DFT results

* Pt(O2CH)⁺ + O2CH⁻ channel in the electron-impact ion-pair dissociation of gas-phase Pt(O2CH)2: r2SCAN-D4//ωB97X-D3(BJ) (remark: not checked against measurements) minimum energy thermochemically required for the reaction at 0 K 9.96 eV
* gas-phase protolysis Ir(MeCp)(chd) + HCOOH → Ir(HCOO)(chd) + MeCpH, MeCpH: 1-methylcyclopentadiene, chd: 1,3-cyclohexadiene: PW6B95-D3(BJ)//ωB97X-D3(BJ) (remark: the same calculation in ωB97M-V missed its lab check on transition metals' reaction enthalpies) enthalpy change from reactants to products at 298 K 121.5 kJ mol⁻¹
* gas-phase reaction Zr(iPr)(OMe)3 → ZrH(OMe)3 + propene: ωB97M-V//PBE0-D3(BJ) (remark: not checked against measurements) ΔH‡ (298 K), one step 132.6 kJ mol⁻¹, Gibbs free energy of activation at 298 K and 1 bar (one step) 138 kJ mol⁻¹, Gibbs free energy of activation at 500 K and 1 bar (one step) 141 kJ mol⁻¹, Gibbs free energy of activation at 700 K and 1 bar (one step) 143 kJ mol⁻¹
* bare (0001) face of ruthenium, reaction TiCl4 → TiCl3* + Cl* at a full inhibitor layer of acetic acid (bound by AcOH → C2H3O2* + ½ H2; 7.6 per nm²), 1.57 nm² cell, gas at 10 Pa: transition-state theory on rev-vdW-DF2//r2SCAN+rVV10 (remark: not checked against measurements; the adsorbed precursor is ionized, so this holds only at about one per cell; the inhibitors move aside, over an unknown barrier; with estimated vibrations) log10 of the rate constant from the adsorbed state in s⁻¹ at 250 °C -11.0